Within r2SCAN+D3(BJ), the titanium molybdenum sulfide TiMoS4 (#187) (+1% biaxial strain in the (0001) plane) is found to have a density of electronic states g(E) within roughly 0.2 eV on either side of the Fermi level of 0.304 states/eV per atom, a strain-induced change in total energy of 2.633 meV per atom and an average in-plane normal stress (+ tensile, − compressive) of 2.450 GPa.